Computed values

## KBa₃ (Fm3̄m)
PET-OMAD-S (machine-learned potential) results
mixing energy relative to K and Ba in the Im3̄m structure: 98.59 meV/atom